Simulation summary

Crystal & Symmetry & Functional & Remark & ΔH_mix relative to YMn2Al2C (P4/mmm) and YFe2Al2C (P4/mmm) [meV/atom] \\
\hline
Al2CFeMnY & Pmmm & PET-OMat-S (machine-learned potential) & doubtful: the cell and its end members may not have kept one structure & 3.142 \\